{"compound": "LuMgNi2P2", "space_group": "P-3m1", "system": "in the MgLaNi2P2 lattice", "method": "r2SCAN+rVV10", "density of states within about 0.2 eV of the Fermi level [states/eV per atom]": 0.586}